Simulation summary

Task: estimate the PBE0@PBE result for In2AlP2Sb (Imm2, orthorhombic) (-1% uniaxial strain along [001]).
Answer: calculated min. direct gap 1.638 eV